## Sr4PdCuZn2 [P-6]
HSE06 results
remark: doubtful: it includes the strain energy of another functional's geometry
energy relative to the P-6m2 order: 1.477 meV/atom